Calculated properties

Calculations on RuPt (space group R-3m) (-0.5% biaxial strain in the (0001) plane) with r²SCAN yield an average volume per atom of 14 Å³ per atom.
With TPSS, we obtain for ZrTi<sub>2</sub>O (space group No. 65) (under +1.8% shear between [001] and [100]) a N(E) within ~0.2 eV of E<sub>F</sub> of 0.704 states/eV per atom.
With GGA-PBE, we obtain for cubic Heusler Mn<sub>3</sub>Ge (space group No. 225) (remark: doubtful) an E<sub>form</sub> of -0.1 eV/atom.
With GGA-PBE, we obtain for EuAg<sub>5</sub> (space group No. 191) ((0001) plane strained biaxially by +0.5%) (remark: doubtful) a N(E) within ~0.2 eV of E<sub>F</sub> of 0.882 states/eV per atom and a spin polarisation of the electronic states near the Fermi level of 54.00 %.